Simulation summary

formula & case & functional & remark & binding energy Eb of the tungsten 4f7/2 level with respect to the Fermi energy after calibration to one experimental line [eV] & W 4f7/2 CLS relative to the substrate component [eV] \\
\hline
bare W(110) & surface W atom (bonded to 10 W, and to Cl of the adsorbate; level with the adsorbate-free surface's top heavy atom; one of 10 alike) beside the adsorbed product of the step MoCl3* → MoCl2* + Cl* (earlier: MoCl5 dissociates at its bond to Cl, then the fragment gives Cl to the face), coverage 0.88 per nm² & PBEsol ΔSCF on r2SCAN+rVV10 geometries & its lab check passed, but had no case like this; one Cl had left the Mo atom beforehand, which the equation doesn't show; the product may have lower forms & 31.20 & -0.19 \\